DFT results

- orthorhombic PbMg2Se2Te (No. 71): mTASK m_h* (harmonic average over directions) 0.155 mₑ
- BTe (Fmm2), +3.38% shear strain between [010] and [100]: DFT-LDA (remark: doubtful) m_h* (harmonic average over directions) 0.287 mₑ
- cubic Ba2UPbO6 (No. 225): DFT (r2SCAN) m_h* (harmonic average over directions) 1.847 mₑ
- CaC2-III (No. 12): DFT (PBEsol) (remark: doubtful) m_h* (harmonic average over directions) 2.312 mₑ